{"compound": "α-cristobalite SiO₂(101) slab bearing 4.9 single silanols (≡Si-OH) per square nanometer of surface", "system": "band of the Hf-Cl stretch of Cl bonded to Hf (mixed with the Hf-O stretch of OH bonded to Hf and Si; the lower in wavenumber of 2 such; one mode per cell) at the reacting site after the step O-HfCl3* + MeOH → O-HfCl2(OMe)* + HCl (earlier: HfCl4 binds at O-H and loses Cl as HCl), 1.6 nm² per periodic cell", "method": "DFT-PBEsol", "remark": "such values missed their lab check in r2SCAN+rVV10; the product may have lower forms; less sure, as it couples to atoms that were held", "harmonic frequency ω [1/cm]": 319}